DFT results

outward diffusion of H at the Si-terminated hexagonal MoSi2(10-11) surface (1.4 H atoms/nm², from its most stable site 2.15 to 4.3 Å deep to that up to 2.15 Å deep) was studied in RPBE on rescaled rev-vdW-DF2 geometries (remark: not checked against measurements; not the effective barrier, as the route passes a lower minimum that would trap the atom), where its transition-state energy relative to the initial state, excluding zero-point energy equals 0.11 eV.